[ωB97X-D3(BJ)] gaseous SbCl2(SH)⁻, doublet, anion of: dichloro(sulfanyl)antimony: ZPE correction = 0.304 eV, harmonic frequency of the softest vibrational mode = 58 cm⁻¹, maximum harmonic vibrational wavenumber = 2752 cm⁻¹
[hybrid DFT (HSE06)] diamond cubic Si (Fd-3m), interstitial Ti, charge +2, spin 1, about C3v symmetry, nucleus: Si with 4 Si at 2.34 to 2.36 Å, 4.82 Å from the atom with the most spin, mean of 3 alike (remark: the isotropic part lacks core polarization): A_iso(²⁹Si) = -11.7 MHz, anisotropic part b of the silicon-29 hyperfine interaction (where A∥ = a + 2b) = -0.73 MHz
[r²SCAN+rVV10] a 3-atom Ir cluster on chlorinated monoclinic HfO2(-111), with 2.3 terminal Cl and 6.9 bridging Cl per nm², lowest form found, including any reaction with the surface (remark: an atom lies within the surface; it reacts with the surface, and a lower structure may well be missing): shortest intracluster Ir–Ir distance = 2.48 Å, d_min(O_surf) = 2.11 Å, cluster charge by Bader (QTAIM) partitioning = -0.19 e, cluster net spin magnetic moment from Hirshfeld analysis = 0.8 μB, E_adh, frozen free-cluster reference (positive = bound) = 8.28 eV
[HSE06 on r²SCAN geometries] amorphous InGaZnO4 of low density (5.24 g/cm³), O atom (bonded to 2 In and 1 Zn at 1.89 to 2.09 Å), defect-free, quenched sample 3 (remark: such values missed their lab check; a learned potential made the glass; the sign means little, as η is near 1): ¹⁷O quadrupole coupling constant (C_Q) = -3.37 MHz